At the transition-state theory on rev-vdW-DF2//r²SCAN+rVV10 (no better than guessing on published processes) level, the initial uptake of (cyclopentadienyl)tris(dimethylamido)hafnium after the inhibitor butylamine (100 Pa; a full layer wherever it stays) on bare Ru(0001) versus amorphous HfO2 with 6.7 OH per nm² (precursor at 10 Pa) (remark: this method missed its lab check on sticking probabilities; first steps on ideal surfaces, not a film's selectivity; one patch of a glass that a learned potential made; this approach missed its lab check on selectivity; uptake on Ru(0001) may be too high) shows a log10 of the uptake rate ratio of Ru(0001) to HfO$_{2}$ at 150 °C of -16.8.